Calculated properties

the reactant complex of the gas-phase ligand exchange Mo(CH3)Cl4 + Al(CH3)3 → Mo(CH3)2Cl3 + Al(CH3)2Cl (doublet) was studied in ωB97X-D3(BJ), where its Mo-Cl bond length (bond that breaks during the reaction) equals 2.34 angstrom, its Mayer bond order (MBO) of the Mo–Cl bond cleaved during the reaction equals 0.94, its Al-C bond length (bond that breaks during the reaction) equals 1.97 angstrom, its Mayer bond order (MBO) of the Al–C bond cleaved during the reaction equals 1.04, its Mo–C separation for the bond created by the reaction equals 3.94 angstrom and its Mo-C MBO (bond formed on reaction) equals 0.00.

the reactant complex of the gas-phase abstraction MoCl4 + SiCl3 → MoCl3 + SiCl4 (quartet) was studied in ωB97X-D3(BJ), where its Mo-Cl bond length (bond that breaks during the reaction) equals 2.24 angstrom, its Mayer bond order (MBO) of the Mo–Cl bond cleaved during the reaction equals 1.08, its Si–Cl separation for the bond created by the reaction equals 3.14 angstrom and its Si-Cl MBO (bond formed on reaction) equals 0.06.

the gas-phase reaction MoClF₃ + HF → MoF₄ + HCl was studied in ωB97X-D3(BJ), where its Mo–Cl bond distance (reacting bond, first reactant) equals 2.24 angstrom, its Mo–Cl Mayer bond order in the first reactant (reacting bond) equals 1.10, its Hirshfeld charge q_Mo in reactant 1 equals 0.91 e, its reacting H-F bond distance in reactant 2 equals 0.93 angstrom and its Mayer bond order in reactant 2 of the H–F bond involved in the reaction equals 0.97.

Within ωB97X-D3(BJ), the gas-phase ligand exchange Mo((CH3)3CN)2Cl2 + Al(CH3)3 → Mo((CH3)3CN)2(CH3)Cl + Al(CH3)2Cl is found to have a Mo–Cl bond distance (reacting bond, first reactant) of 2.29 angstrom, a Mo–Cl Mayer bond order in the first reactant (reacting bond) of 0.93, a Hirshfeld charge q_Mo in reactant 1 of 0.70 e, a reacting Al-C bond distance in reactant 2 of 1.96 angstrom, a Mayer bond order in reactant 2 of the Al–C bond involved in the reaction of 1.05 and a net atomic charge of Al in the second reactant from Hirshfeld analysis of 0.59 e.

Within ωB97X-D3(BJ), the gas-phase TS for protolytic formation of Mo(CH₃O)₃Cl₂ from Mo(CH₃O)₂Cl₃ and CH₃OH with release of HCl (doublet path) is found to have a Mo-Cl distance (breaking bond) of 2.98 angstrom, a Mayer bond index of the breaking Mo···Cl bond of 0.35, a H-O distance (breaking bond) of 1.59 angstrom, a Mayer bond index of the breaking H···O bond of 0.11, a forming Mo–O bond length of 1.95 angstrom and a MBO of the forming Mo–O bond of 0.77.

the reactant complex of the gas-phase protolysis MoCl5 + CH3C(O)OH → Mo(CH3C(O)O)Cl4 + HCl (doublet) was studied in ωB97X-D3(BJ), where its Mo-Cl bond length (bond that breaks during the reaction) equals 2.39 angstrom, its Mayer bond order (MBO) of the Mo–Cl bond cleaved during the reaction equals 0.88, its H-O bond length (bond that breaks during the reaction) equals 1.00 angstrom, its Mayer bond order (MBO) of the H–O bond cleaved during the reaction equals 0.85, its Mo–O separation for the bond created by the reaction equals 2.21 angstrom and its Mo-O MBO (bond formed on reaction) equals 0.33.